* SrBi2Se4 in #166: phonons at Γ and the response to a field (r2SCAN+rVV10) AMSET input static dielectric constant ε0 33.9, effective polar phonon frequency in energy units 19 meV
* brownmillerite Sr2In2O5: phonons at Γ and the response to a field (r2SCAN) AMSET input static dielectric constant ε0 13.0, effective polar phonon frequency in energy units 53 meV
* Mg4ZnSe5 in #4, temperature: 900, bands: hse06, carriers: electrons, doping: 19: phonons at Γ and the response to a field (r2SCAN) AMSET input static dielectric constant ε0 7.2, effective polar phonon frequency in energy units 39 meV
* MgCd3Se4 in P-43m, temperature: 600, bands: hse06, carriers: holes, doping: 19: phonons at Γ and the response to a field (r2SCAN+rVV10) AMSET input static dielectric constant ε0 8.8, effective polar phonon frequency in energy units 26 meV
* Sn2SeS in #11, temperature: 600, bands: hse06, carriers: holes, doping: 19: phonons at Γ and the response to a field (r2SCAN+rVV10) AMSET input static dielectric constant ε0 29.2, effective polar phonon frequency in energy units 26 meV
* orthorhombic copper zinc silicon selenide: phonons at Γ and the response to a field (r2SCAN) AMSET input static dielectric constant ε0 10.1, effective polar phonon frequency in energy units 28 meV
* Sr2La2O5 in #64: phonons at Γ and the response to a field (r2SCAN) AMSET input static dielectric constant ε0 30.1, effective polar phonon frequency in energy units 57 meV
* Zn2Sn2AsP3 in #5: phonons at Γ and the response to a field (r2SCAN) AMSET input static dielectric constant ε0 13.5, effective polar phonon frequency in energy units 38 meV